Simulation summary

| formula | symmetry | system | theory | remark | result |
|---|---|---|---|---|---|
| isolated system of one neutral manganese atom and one neutral iron atom | - | lowest electronic state found, relative to the separate atoms | scalar-relativistic LDA | not checked against measurements | energy relative to the separated atoms at R = 1.1 Å 26.06 eV; energy relative to the separated atoms at R = 1.2 Å 12.20 eV; energy relative to the separated atoms at R = 1.3 Å 4.908 eV; energy relative to the separated atoms at R = 1.4 Å 1.102 eV; energy relative to the separated atoms at R = 1.5 Å -0.897 eV; energy relative to the separated atoms at R = 1.6 Å -1.790 eV |
| the aqueous cleavage of the Ge-Si bond of GeH(GeH3)(SiH3)-SiH3 (a cluster model of SiGe) by HF2⁻ | - | 3 further explicit waters, etchant at 1 mol/L, direct path with no adduct | ωB97M-V/SMD//B3LYP-D4 | this method missed its lab check | G(reactant complex) − G(separated reactants) at 25 °C 28.3 kJ mol⁻¹; Gibbs energy of the transition state relative to the separated reactants (Si-F forms, Ge-F forms, Ge-Si breaks and H transfer, 25 °C) 167.4 kJ/mol; Gibbs free energy of the product complex relative to the separated reactants at 25 °C 25.5 kJ mol⁻¹ |
| intermediate of the gas-phase oxidative addition Ru(C2H5)Cp(CO) + CH4 → RuH(C2H5)(CH3)Cp(CO) | - | singlet, with both the old and the new bonds | r2SCAN-D4//ωB97X-D3(BJ) | not checked against measurements | ΔH_298 with respect to the isolated reactants 39.5 kJ mol⁻¹ |
| HfZrO4 | Pc | Ti on Hf's site, an ordered alloy, in its lowest form at each charge | DD-r2SCAN | the supercell may bias an open shell's anisotropy; not checked against measurements | lowest principal value of the defect elastic dipole, q = -2, Fermi energy at the valence-band maximum (expansion positive) 0.7 eV; median eigenvalue of Pij for q = -2 and EF = Ev (positive = lattice expansion) 8.1 eV; maximum eigenvalue of the elastic dipole tensor Pij for q = -2 and EF = E_VBM (positive = expansive) 10.0 eV |